Calculated properties

Ca₂FeWO₆ [Fm3̄m] was studied in r²SCAN, where its theoretical band gap equals 0.0 eV.
MgZnSe₂ [P4̄m2] (at 2 GPa) was studied in GGA-PBEsol, where its theoretical band gap equals 1.9 eV.
Pb₄Sn₂SeTe₅ [P3m1] was studied in LDA, where its theoretical band gap equals 0.4 eV.
Within HSE, Hg₂STe [P4̄m2] (+3% biaxial strain in the (001) plane, other dimensions held) is found to have a theoretical band gap of 0.0 eV.